First-principles data

Task: estimate the r2SCAN+U shifted to the HSE06 gap result for Ba3CoNb2O9 (P-3m1).
Answer: ordinary index no at 589 nm (E ⊥ c) 2.24 and refractive index along the c axis at 589 nm 2.22

Task: estimate the r2SCAN+rVV10 shifted to the HSE06 gap result for SrGe2F6 (No. 12).
Answer: refractive index along the c axis at 589 nm 1.59, refractive index for 589 nm light polarised parallel to the b-axis 1.65 and refractive index along a* (λ = 589 nm) 1.76